Simulation summary

PBEsol+D3 predicts that AlGa2As3 in C2 has a directional harmonic mean hole mass ⟨1/mh*⟩⁻¹ of 0.125 m0.

LDA gives a sheet of SnZnSSe in P3m1 (1 layer) a directional harmonic mean hole mass ⟨1/mh*⟩⁻¹ of 1.879 m0.

PBEsol gives Al4GaPAs4 in Cm a directional harmonic mean hole mass ⟨1/mh*⟩⁻¹ of 0.229 m0, a GH of 41.51 GPa, a Young's modulus (Voigt–Reuss–Hill average) of 105.0 GPa, a VRH Poisson's ratio of 0.265 and an estimated Vickers hardness (empirical correlation) of 6.269 GPa.

PBEsol gives Zn2BeMgTe4 in P3m1 a directional harmonic mean hole mass ⟨1/mh*⟩⁻¹ of 0.320 m0, a GH of 20.64 GPa, a Young's modulus (Voigt–Reuss–Hill average) of 54.07 GPa, a C11 of 76.24 GPa and a C12 of 33.53 GPa.

r2SCAN+D3(BJ) predicts that MgRbSbBr6 in P312 (remark: doubtful) has a directional harmonic mean hole mass ⟨1/mh*⟩⁻¹ of 6.418 m0.

AM05 gives Lu2Ge2O7 in C2/m (remark: doubtful) a directional harmonic mean hole mass ⟨1/mh*⟩⁻¹ of 2.815 m0.

r2SCAN+D3(BJ) predicts that MgI2 in P3m1 has a directional harmonic mean hole mass ⟨1/mh*⟩⁻¹ of 0.767 m0.

r2SCAN+rVV10 gives InZnMoF6 in P312 a directional harmonic mean hole mass ⟨1/mh*⟩⁻¹ of 3.756 m0 and a maximum atom-resolved spin moment of 1.982 μ_B.

AM05 gives Lu4C3 in I-43d a directional harmonic mean hole mass ⟨1/mh*⟩⁻¹ of 0.139 m0.

LDA gives B5N4P in I-4 a directional harmonic mean hole mass ⟨1/mh*⟩⁻¹ of 0.584 m0.

HSE06 predicts that AlCd2AgS4 in I-42m (remark: doubtful) has a directional harmonic mean hole mass ⟨1/mh*⟩⁻¹ of 1.261 m0.

r2SCAN gives Cs4N6BrCl in Cmmm (remark: doubtful) a directional harmonic mean hole mass ⟨1/mh*⟩⁻¹ of 3.012 m0.